{"formula": "Hf4N", "sg": "P-43m", "case": "no spin", "xc": "r²SCAN", "theoretical energy gap [eV]": 0.00}
{"formula": "SrCd₁₁Zn₄Se₁₆", "sg": "I-42m", "xc": "HSE", "theoretical energy gap [eV]": 1.77}